Q: What does r²SCAN give for sillenite bismuth silicon oxide (at 300 kelvin)?
A: The lattice thermal conductivity is 0.82 W/m·K, the κL (isotopically pure) is 0.82 W/m·K, the phonon thermal conductivity for a grain size of 100 nm is 0.80 W/m·K, the phonon thermal diffusivity Dph is 0.38 mm²/s, the volumetric specific heat at constant volume is 2.16 MJ/(m³ K) and the heat-capacity-weighted anharmonic linewidth (% of frequency) is 7.2.

Task: estimate the r²SCAN+rVV10 result for BaPdS2 (Cmcm) (at 600 K).
Answer: lattice thermal conductivity 1.0 W/m·K, κL (isotopically pure) 1.1 W/m·K, phonon thermal conductivity for a grain size of 100 nm 0.91 W/m·K, phonon thermal diffusivity Dph 0.65 mm²/s, volumetric specific heat at constant volume 1.61 MJ/(m³ K) and heat-capacity-weighted anharmonic linewidth (% of frequency) 5.6

Task: estimate the r²SCAN+rVV10 result for alpha-germanium monosulfide (at 600 kelvin).
Answer: lattice thermal conductivity 2.7 W/m·K, κL (isotopically pure) 2.8 W/m·K, phonon thermal conductivity for a grain size of 100 nm 2.3 W/m·K, phonon thermal diffusivity Dph 1.4 mm²/s, volumetric specific heat at constant volume 1.93 MJ/(m³ K) and heat-capacity-weighted anharmonic linewidth (% of frequency) 2.9

Q: What does r²SCAN+U give for potassium tetrafluoromanganate(III) (KMnF4) (P21/c) (at 300 kelvin)?
A: The lattice thermal conductivity is 1.2 W/m·K, the κL (isotopically pure) is 1.2 W/m·K, the phonon thermal conductivity for a grain size of 100 nm is 1.2 W/m·K, the phonon thermal diffusivity Dph is 0.49 mm²/s, the volumetric specific heat at constant volume is 2.50 MJ/(m³ K) and the heat-capacity-weighted anharmonic linewidth (% of frequency) is 6.2.

Task: estimate the r²SCAN result for CaPtTeO6 (P312) (at 300 K).
Answer: lattice thermal conductivity 15 W/m·K, κL (isotopically pure) 15 W/m·K, phonon thermal conductivity for a grain size of 100 nm 9.2 W/m·K, phonon thermal diffusivity Dph 6.4 mm²/s, volumetric specific heat at constant volume 2.31 MJ/(m³ K) and heat-capacity-weighted anharmonic linewidth (% of frequency) 0.68

Q: What does r²SCAN+rVV10 give for LaSeCl (Pnma) (at 300 K)?
A: The lattice thermal conductivity is 2.5 W/m·K, the κL (isotopically pure) is 2.5 W/m·K, the phonon thermal conductivity for a grain size of 100 nm is 2.0 W/m·K, the phonon thermal diffusivity Dph is 1.6 mm²/s, the volumetric specific heat at constant volume is 1.58 MJ/(m³ K) and the heat-capacity-weighted anharmonic linewidth (% of frequency) is 1.5.

Q: What does r²SCAN+U give for MnAlO(PO4) (P21/c) (at 600 kelvin)?
A: The lattice thermal conductivity is 2.7 W/m·K, the κL (isotopically pure) is 2.7 W/m·K, the phonon thermal conductivity for a grain size of 100 nm is 2.2 W/m·K, the phonon thermal diffusivity Dph is 0.98 mm²/s, the volumetric specific heat at constant volume is 2.73 MJ/(m³ K) and the heat-capacity-weighted anharmonic linewidth (% of frequency) is 4.2.

Task: estimate the r²SCAN+rVV10 result for CdGa4Sb4S (R3m) (at 600 kelvin).
Answer: lattice contribution to the thermal conductivity parallel to a 6.0 W/m·K, b-axis lattice thermal conductivity 6.0 W/m·K and LTC along the c-axis 4.0 W/m·K

Q: What does r²SCAN give for Sr3SbBO3 (P63/mmc) (at 600 K)?
A: The lattice contribution to the thermal conductivity parallel to a is 1.5 W/m·K, the b-axis lattice thermal conductivity is 1.5 W/m·K and the LTC along the c-axis is 1.4 W/m·K.

Q: What does r²SCAN+rVV10 give for Sc2Se3 (P21/m) (at 600 K)?
A: The lattice contribution to the thermal conductivity parallel to a is 1.6 W/m·K, the b-axis lattice thermal conductivity is 2.9 W/m·K and the LTC along the c-axis is 1.5 W/m·K.

Task: estimate the r²SCAN+rVV10 result for Ga2TeSeS (Cc) (at 300 kelvin).
Answer: lattice contribution to the thermal conductivity parallel to a 4.4 W/m·K, b-axis lattice thermal conductivity 3.6 W/m·K and LTC along the c-axis 6.0 W/m·K

Task: estimate the r²SCAN result for CuIrF6 (P-1) (at 300 kelvin).
Answer: lattice contribution to the thermal conductivity parallel to a 5.9 W/m·K, b-axis lattice thermal conductivity 3.1 W/m·K and LTC along the c-axis 7.3 W/m·K

Q: What does r²SCAN+rVV10 give for Ba3GdInS6 (R-3c) (at 300 kelvin)?
A: The lattice contribution to the thermal conductivity parallel to a is 1.7 W/m·K, the b-axis lattice thermal conductivity is 1.7 W/m·K and the LTC along the c-axis is 2.4 W/m·K.

Task: estimate the r²SCAN+U result for AgCoRhF6 (P312) (at 600 kelvin).
Answer: lattice contribution to the thermal conductivity parallel to a 1.3 W/m·K, b-axis lattice thermal conductivity 1.3 W/m·K and LTC along the c-axis 0.62 W/m·K

Q: What does r²SCAN give for calcium ruthenium trioxide (CaRuO3) (Pnma) (at 300 kelvin) (remark: metallic, and in good metals electrons carry most of the heat; the lattice part leaves out scattering by electrons, so may be too high)?
A: The lattice thermal conductivity is 8.7 W/m·K, the κL (isotopically pure) is 8.8 W/m·K, the phonon thermal conductivity for a grain size of 100 nm is 6.0 W/m·K, the phonon thermal diffusivity Dph is 3.0 mm²/s, the volumetric specific heat at constant volume is 2.92 MJ/(m³ K) and the heat-capacity-weighted anharmonic linewidth (% of frequency) is 1.4.

Task: estimate the r²SCAN+rVV10 result for Sr5N2Se2 (C2/m) (at 300 kelvin).
Answer: lattice thermal conductivity 2.0 W/m·K, κL (isotopically pure) 2.0 W/m·K, phonon thermal conductivity for a grain size of 100 nm 1.5 W/m·K, phonon thermal diffusivity Dph 1.4 mm²/s, volumetric specific heat at constant volume 1.49 MJ/(m³ K) and heat-capacity-weighted anharmonic linewidth (% of frequency) 4.6

Q: What does r²SCAN give for GaCr3HfSe8 (R3m) (at 600 kelvin)?
A: The lattice thermal conductivity is 3.1 W/m·K, the κL (isotopically pure) is 3.2 W/m·K, the phonon thermal conductivity for a grain size of 100 nm is 1.8 W/m·K, the phonon thermal diffusivity Dph is 1.7 mm²/s, the volumetric specific heat at constant volume is 1.80 MJ/(m³ K) and the heat-capacity-weighted anharmonic linewidth (% of frequency) is 1.7.

Q: What does r²SCAN+rVV10 give for BaGdCl5 (C2/c) (at 300 kelvin)?
A: The lattice thermal conductivity is 0.90 W/m·K, the κL (isotopically pure) is 0.91 W/m·K, the phonon thermal conductivity for a grain size of 100 nm is 0.81 W/m·K, the phonon thermal diffusivity Dph is 0.59 mm²/s, the volumetric specific heat at constant volume is 1.54 MJ/(m³ K) and the heat-capacity-weighted anharmonic linewidth (% of frequency) is 5.1.

Q: What does r²SCAN+U give for orthorhombic FeAlO3 (at 300 kelvin)?
A: The lattice contribution to the thermal conductivity parallel to a is 7.7 W/m·K, the b-axis lattice thermal conductivity is 6.3 W/m·K and the LTC along the c-axis is 6.5 W/m·K.

Task: estimate the r²SCAN result for aluminum vanadate (AlVO4) (P-1) (at 600 kelvin).
Answer: lattice contribution to the thermal conductivity parallel to a 4.4 W/m·K, b-axis lattice thermal conductivity 4.2 W/m·K and LTC along the c-axis 3.7 W/m·K

Task: estimate the r²SCAN+U result for CrTiWO6 (P42nm) (at 600 kelvin).
Answer: lattice contribution to the thermal conductivity parallel to a 4.5 W/m·K, b-axis lattice thermal conductivity 4.5 W/m·K and LTC along the c-axis 4.6 W/m·K

Task: estimate the r²SCAN+U result for BaSm2NiO5 (Immm) (at 300 kelvin).
Answer: lattice contribution to the thermal conductivity parallel to a 3.8 W/m·K, b-axis lattice thermal conductivity 2.5 W/m·K and LTC along the c-axis 1.9 W/m·K

Q: What does r²SCAN give for Y2Ti4O11 (C2/c) (at 300 K)?
A: The lattice thermal conductivity is 2.5 W/m·K, the κL (isotopically pure) is 2.5 W/m·K, the phonon thermal conductivity for a grain size of 100 nm is 2.2 W/m·K, the phonon thermal diffusivity Dph is 0.93 mm²/s, the volumetric specific heat at constant volume is 2.65 MJ/(m³ K) and the heat-capacity-weighted anharmonic linewidth (% of frequency) is 3.2.

Q: What does r²SCAN give for AgScTe2O8 (Cmmm) (at 300 kelvin)?
A: The lattice contribution to the thermal conductivity parallel to a is 7.0 W/m·K, the b-axis lattice thermal conductivity is 3.6 W/m·K and the LTC along the c-axis is 8.0 W/m·K.

Q: What does r²SCAN+U give for YBi2FeO6 (R3) (at 300 K)?
A: The lattice contribution to the thermal conductivity parallel to a is 1.9 W/m·K, the b-axis lattice thermal conductivity is 1.9 W/m·K and the LTC along the c-axis is 1.7 W/m·K.

Task: estimate the r²SCAN result for Ga2GeO5 (Pnnm) (at 300 kelvin).
Answer: lattice thermal conductivity 3.1 W/m·K, κL (isotopically pure) 3.2 W/m·K, phonon thermal conductivity for a grain size of 100 nm 2.6 W/m·K, phonon thermal diffusivity Dph 1.3 mm²/s, volumetric specific heat at constant volume 2.43 MJ/(m³ K) and heat-capacity-weighted anharmonic linewidth (% of frequency) 3.1

Q: What does r²SCAN give for Ag2Al2Se3S (C2) (at 300 kelvin)?
A: The lattice thermal conductivity is 0.66 W/m·K, the κL (isotopically pure) is 0.66 W/m·K, the phonon thermal conductivity for a grain size of 100 nm is 0.58 W/m·K, the phonon thermal diffusivity Dph is 0.41 mm²/s, the volumetric specific heat at constant volume is 1.60 MJ/(m³ K) and the heat-capacity-weighted anharmonic linewidth (% of frequency) is 4.6.

Task: estimate the r²SCAN result for V3AsTe3 (P63/m) (at 600 kelvin).
Answer: lattice contribution to the thermal conductivity parallel to a 1.6 W/m·K, b-axis lattice thermal conductivity 1.6 W/m·K and LTC along the c-axis 2.8 W/m·K

Task: estimate the r²SCAN result for La6FeGe2S14 (P3) (at 300 K).
Answer: lattice thermal conductivity 0.72 W/m·K, κL (isotopically pure) 0.73 W/m·K, phonon thermal conductivity for a grain size of 100 nm 0.63 W/m·K, phonon thermal diffusivity Dph 0.45 mm²/s, volumetric specific heat at constant volume 1.61 MJ/(m³ K) and heat-capacity-weighted anharmonic linewidth (% of frequency) 5.4

Task: estimate the r²SCAN+U result for Mn2ScInO6 (R3) (at 600 K).
Answer: lattice contribution to the thermal conductivity parallel to a 4.0 W/m·K, b-axis lattice thermal conductivity 4.0 W/m·K and LTC along the c-axis 4.0 W/m·K

Q: What does r²SCAN+rVV10 give for KAlTe2 (I4/mcm) (at 600 kelvin)?
A: The lattice contribution to the thermal conductivity parallel to a is 0.60 W/m·K, the b-axis lattice thermal conductivity is 0.60 W/m·K and the LTC along the c-axis is 2.1 W/m·K.

Q: What does r²SCAN give for AgZnAlF6 (P-31c) (at 300 K)?
A: The lattice contribution to the thermal conductivity parallel to a is 2.0 W/m·K, the b-axis lattice thermal conductivity is 2.0 W/m·K and the LTC along the c-axis is 0.98 W/m·K.